We ran r2SCAN+rVV10 on the reaction Si-Si + HBr → Si-Br + H-Si of one molecule with one Si-Si bond in a-SiC:H with 42 at.% H (modeled as Si40C44H60) (at one 2.39 Å bond picked as typical, with the attacked Si bonded to 1 H, 2 C and 1 Si, and the leaving Si to 2 C and 2 Si at angles of 95°, 115° and 130° to the bond, before the molecule comes) (remark: the glass is a bond-switching model) and found that its q_Bader(attacked Si) is 2.00 e and its QTAIM charge of the leaving Si atom is 1.65 e.